Calculated properties

At the BEEF-vdW on rev-vdW-DF2 geometries level, an ordered monolayer of the sulfonic acid C10H5F17O3S (R-SO3H → RSO3* + H*, R = 1H,1H,2H,2H-perfluorodecyl, H* on a surface anion) on pristine anatase TiO2(101) (remark: not checked against measurements; a small difference, which magnifies errors) shows an incremental reaction energy per added molecule (2.07 → 2.58 nm⁻², negative if exothermic) of -3.0 eV and an incremental reaction energy per added molecule (2.58 → 3.45 nm⁻², negative if exothermic) of -2.3 eV.

At the r2SCAN on r2SCAN+rVV10 geometries level, 2H-phase WSe2 (P63/mmc) with 4.17% Ru-for-W substitution (dopant concentration 6.7×10²⁰ cm⁻³) (bulk layered crystal, periodic array of neutral dopants, at the undoped r2SCAN+rVV10 lattice, site symmetry mm2, no spin-orbit coupling) (remark: not checked against measurements; another form is close in energy, and other methods may prefer it) shows a CB group velocity divided by that of the pristine host, corrected for supercell folding and taken at the level one electron per impurity atom would reach of 1.01, a fraction of spectral weight remaining in the unfolded conduction band at the one-electron-per-dopant filling level of 61 %, a Ru contribution to the conduction band at the energy reached by filling it with one electron per dopant of 3.8 % and a fraction of the conduction band on the replaced host atom prior to doping, at the filling level for one electron per dopant of 3.2 %.

According to HSE, an interstitial Mg atom (Mg_i) in silicon (Si) (charge +1, spin 1/2, about Td symmetry) (remark: probably depends on the cell's size; sensitive to the k-mesh) has a spin population summed over all Mg atoms of 0.10 electrons and a spin population summed over all Si atoms of 0.90 electrons.

At the DD-PBE0 on HSE06 geometries level, a Tc substitutional on In (Tc_In) in c-indium(III) oxide (charge +3, spin 1/2, on the In site with 6 O at a mean 2.19 Å, about C2 symmetry, nucleus: Tc with 6 O at 1.78 to 2.18 Å, part of the defect and with the most spin) (remark: transition-metal guests' couplings missed their lab check; the orbital term is left out, and may be large) shows a ⁹⁹Tc dipolar hyperfine constant b (A∥ = a + 2b) of -135 MHz.

At the level of a mean-field microkinetic model on rev-vdW-DF2 (worse than guessing on published processes), Cu(acac)2-based thermal ALD of copper on copper (111) with Zn(C2H5)2 as the reactant gas (doses: 10 Pa for 2 s then 100 Pa for 10 s, with 5 s purges, acac: acetylacetonate) (remark: this model missed its lab check; the precursor already loosens a ligand as it lands; the model has no sink for the precursor's carbon, so any that stays limits growth; self-limited growth, with solid C favoured) shows a net growth per cycle (GPC) of Cu at 400 °C of 5.8 atoms/nm².

At the r2SCAN+rVV10 level, the ligand transfer F* + AlH(CH3)2 → H* + AlF(CH3)2, which hands H to a top La atom (originally bonded to 9 F) on LaF3(0001) slab (1.33 nm² cell) (remark: other bonds change too) shows a bond length of the newly formed H–La bond in the product state of 2.40 Å.

At the r²SCAN level, Al-doped Σ5 (310)[001] symmetric tilt grain boundary of bcc W (one solute atom per 0.79 nm²) (remark: this method missed its lab check) shows a segregation energy at the most stable site, relative to a substitutional site in bulk W (negative = favorable segregation) of -0.42 eV.

According to transition-state theory on ωB97M-V//r2SCAN+rVV10, the etch step (*O)SiF3 + HCl(g) + H2O(g) → *OH + H2O(g) + SiClF3(g) (HCl breaking the last Si-O back bond, with H2O as the proton's relay; once the site has reacted with 2 HF) on a-SiO2 with 4.1 OH/nm² (at a site where one Si atom starts bonded to F at 1.56, F at 1.57, F at 1.57, O at 1.60 Å, 1.45 nm² cell) (remark: r2SCAN+rVV10 missed its lab check on barriers; one patch of a glass that a learned potential made; one site of one small amorphous model; the products lie above the transition state; the surface is metastable, as it has a lower form) has a log10 of the rate constant (s⁻¹) from the adsorbed state at 25 °C of -4.9, a log10 of the rate constant (s⁻¹) from the adsorbed state at 250 °C of 2.3 and a log10 of the rate constant (s⁻¹) from the adsorbed state at 600 °C of 6.1.

At the r2SCAN ΔSCF on r2SCAN+rVV10 geometries level, a surface S atom (bonded to Ge, and to Mo of the adsorbate; 0.1 Å above the adsorbate-free surface's top heavy atom) beside the adsorbed product of the step S-H* + MoO2Cl2 → S-MoO2Cl* + HCl on Ge(100)-(2×1), with one SH and one H on each dimer, and every SH on the same side of the row (coverage 0.78 per nm²) (remark: its lab check passed, but had no case like this; the product may have lower forms; less sure, as electrons probably drifted into a level that the hole pulls down) shows a S 2p3/2 BE (vs. E_vac of the adsorbate-free surface, one-point calibration to experiment) of 167.03 eV.

According to r²SCAN, Y migration by the vacancy mechanism in RuTi [Pm-3m] (starting from Y on Ru's site and a vacancy of Ru, whose lowest pair has Y moved to Ti's site) (remark: not checked against measurements; a structure wasn't relaxed in its final electronic state; may not be converged with the cell's size; the host rearranges differently round the pair and the lone vacancy) has a vacancy–solute binding energy, positive for attraction of 1.36 eV.

According to PBEsol on r2SCAN geometries, Os migration by the interstitial mechanism in NbSi2 [P6222] (remark: not checked against measurements) has an energy barrier for migration parallel to [001] of 1.74 eV, a migration barrier in all three dimensions of 1.82 eV and a dissolution energy of Os at the rate-limiting saddle point (reference: bulk osmium) of 5.05 eV.

At the HSE level, zinc substituting for hafnium near the interface of amorphous HfO2 on amorphous In3GaZn2O8 (1.7 Å into the amorphous HfO2 from interface 2, at a site bonded to 6 O) (remark: one site in one model; a metastable level; involves a charge at which the stack's own anions bond to each other; this method missed its lab check) shows a trap energy ET − EV for the 0/-1 transition, with respect to the a-HfO2 valence band of 1.94 eV and a thermodynamic transition level (0/-1), energy below the conduction band minimum of amorphous HfO2 of 3.61 eV.

At the one-shot HSE06 on r2SCAN+rVV10 orbitals and geometries level, a free-standing (001) film of 6 cation layers cut from θ (C2/m) Al2O3 (indexed on a 11.8 × 2.9 × 5.6 Å cell, 2×1 cell, with 2 HCl taken up on each face per 34 Å² cell) (remark: not checked against measurements; sensitive to the arrangement of H) shows a change in ionization potential relative to the bare film (from the bulk VBM, averaged over both surfaces) of -1.85 eV.

At the r²SCAN level, an O atom (bonded to 4 In; 3.81 Å from the defect) at interstitial H (charge -1; as a hydroxyl; nearest metals Ga at 2.3 Å, In at 2.5 Å, In at 2.5 Å, In at 2.8 Å and Ga at 3.1 Å) in amorphous In-Ga oxide (In:Ga = 1:2) (remark: not checked against measurements; a learned potential made the glass; metals trap two of the electrons, and in HSE06 such forms are almost never as stable as charge +1; includes a lasting rearrangement of the glass; without the cell's charged background, about 0.2 eV higher per unit of positive charge; with the core hole its sign may differ) shows a ΔEB(O 1s, initial state) with respect to the pristine-film O average of 0.17 eV and an O 1s binding energy shift in the initial-state approximation, relative to the same atom without the defect of 0.24 eV.

According to r2SCAN+rVV10, Hf0.5Zr0.5O2 (polar orthorhombic Pca2₁) doped with Sr on 6.25% of the cation sublattice and charge-balanced by vacancies on 3.12% of O sites ((111) film at 0% biaxial strain, one quasi-random Hf15Zr15Sr2O62 cell, uniform polarization reversal with the polar and spacer layers swapping roles) has an anion switching displacement relative to the cations (mean) of 0.482 Å and an average effective charge carried by an anion during switching of -1.97 e.

At the PBEsol on HSE06 geometries level, an As–Cd defect pair (As_N–Cd_Ga) in gallium nitride (GaN) (charge 0, spin 1/2, about Cs symmetry, nucleus: Cd with 3 N at 2.12 to 2.13 Å and 1 As at 2.47 Å, part of the defect, 2.47 Å from the atom with the most spin) shows a Voronoi spin population of the atom of 0.099 electrons.

At the HISS + one-dimensional multiphonon theory with HSE06 coupling level, a P substitutional on O (P_O) in zinc oxide (ZnO) (net spin 1 μB at charge 0 and 0 μB at charge -1) (remark: the carrier changes its orbital on the way; from an extrapolated curve; other routes probably dominate; such values missed their lab check badly, and real capture can be far faster) shows a direct nonradiative multiphonon hole capture cross section at T = 300 K, initial charge state -1 of 6.6e-23 cm².

According to r²SCAN, a Ba–Sr defect pair (Ba_Hf–Sr_Hf) in baddeleyite-type hafnia (in its lowest form at each charge) (remark: not checked against measurements) has a min eig(Pij), elastic dipole tensor, q = -2, EF − E_VBM = 0 (positive for expansion) of 25.2 eV, an intermediate principal value of the elastic dipole tensor (positive = expansive) for charge state -2, Fermi level at the VBM of 36.2 eV and a largest eigenvalue of the defect force-dipole tensor at charge -2, with the Fermi level at the valence band edge (positive when the defect expands the lattice) of 58.1 eV.

At the DD-r2SCAN level, an Al substitutional on C (Al_C) in 4H-silicon carbide [P63mc, #186] (on the quasi-cubic site of C, net spin 2 μB at charge +3 and 1 μB at charge +2) (remark: the spin is unsure; the same atoms are lower as another defect; such values missed their lab check) shows a photon energy of vertical emission on electron capture at charge +3, if radiative of 2.21 eV, a vertical photoionization energy for electron emission from charge state +2 of 3.14 eV, a vertical transition energy for radiative hole capture, initial charge state +2 of 0.36 eV and a vertical optical transition energy for hole ionization at q = +3 of 1.29 eV.

According to r2SCAN on r2SCAN+rVV10 geometries, an I atom (bonded to C, and to Zr of the surface) of intact adsorbed EtI on hydroxylated (-111) surface of monoclinic ZrO2 with 4.5 bridging OH groups per nm² (coverage 0.75 per nm²) has a ground-state q_Bader(I) of 0.00 e, a net Bader charge of the core-ionized iodine atom, core-hole charge included of 0.46 e and an adsorbate Bader electron gain in the core-hole state (overstates charge transfer) of 0.15.

According to HSE, a Si vacancy near the interface of SiO2 on 4H-SiC(1-100) (5.6 Å into the 4H-SiC from interface 2, at a site bonded to 4 C) (remark: one site in one model; this method missed its lab check) has a trap energy ET − EV for the -2/-3 transition, with respect to the a-SiO2 valence band of 5.33 eV and a thermodynamic transition level (-2/-3), energy below the conduction band minimum of amorphous SiO2 of 2.14 eV.

At the r²SCAN level, Mn at the (20-21)[1-210] symmetric tilt grain boundary in hcp Ru (substituting for Ru, 4.18 solute atoms per nm²) shows a minimum Mn-Ru distance of 2.67 Å, a nearest-neighbor Mn-Mn distance (shortest) of 2.70 Å, a Q_Bader of solute Mn of 0.67 e, an expansion normal to the boundary relative to the clean boundary of 0.03 Å and a magnetic moment of the Mn impurity of 3.66 μB.

At the ωB97M-V//ωB97X-D3(BJ) level, the homogeneous gas-phase protolytic reaction between SiHI2OH and H2O producing SiI2(OH)2 and H2 shows a 298 K reaction enthalpy of -97.4 kJ mol⁻¹, a reaction free energy ΔG at 100 °C and 1 bar of -86.9 kJ mol⁻¹, a reaction free energy ΔG at 200 °C and 1 bar of -84.3 kJ mol⁻¹, a reaction free energy ΔG at 300 °C and 1 bar of -82.0 kJ mol⁻¹ and a reaction free energy ΔG at 400 °C and 1 bar of -80.0 kJ mol⁻¹.

At the binary-encounter-Bethe (BEB) theory on G0W0 levels//ωB97X-D3(BJ) level, gaseous WF6(NHMe2) (name: (dimethylamine)hexafluorotungsten) (remark: not checked against measurements) shows a total ionisation cross section σ_ion for 15 eV electrons of 0.370 Å², a total ionisation cross section σ_ion for 20 eV electrons of 3.47 Å², a total ionisation cross section σ_ion for 30 eV electrons of 9.51 Å², a total ionisation cross section σ_ion for 50 eV electrons of 15.8 Å², a total ionisation cross section σ_ion for 70 eV electrons of 18.2 Å² and a total ionisation cross section σ_ion for 100 eV electrons of 19.1 Å².